First-principles data

Ba3Sn5 [Cmcm]
functional: r²SCAN
lightness (L*): 75
a*: -1
yellowness (b*): -1
CIE 1976 a,b chroma: 1

Al$_{2}$NiY$_{2}$ [Immm]
functional: r²SCAN
lightness (L*): 76
a*: -2
yellowness (b*): 6
CIE 1976 a,b chroma: 6

SbTaV$_{2}$ [P4$_{2}$/mmc]
functional: r²SCAN
lightness (L*): 82
a*: 0.00
yellowness (b*): 2
CIE 1976 a,b chroma: 2

InLa$_{12}$Ru$_{6}$ [Im$\bar{3}$]
functional: r²SCAN
lightness (L*): 81
a*: 2
yellowness (b*): 2
CIE 1976 a,b chroma: 2

Al$_{3}$BaPd [I4mm]
functional: r²SCAN
lightness (L*): 81
a*: 4
yellowness (b*): 7
CIE 1976 a,b chroma: 8

B$_{4}$Fe$_{5}$Y$_{2}$ [Fmmm]
functional: r²SCAN
lightness (L*): 74
a*: -1
yellowness (b*): 1
CIE 1976 a,b chroma: 1

CaYAu2In4 [Amm2]
functional: r²SCAN
lightness (L*): 82
a*: 0.00
yellowness (b*): 0.00
CIE 1976 a,b chroma: 0.00

SSe$_{2}$Y$_{4}$Zn [P2/m]
functional: r²SCAN
lightness (L*): 68
a*: 1
yellowness (b*): 10
CIE 1976 a,b chroma: 10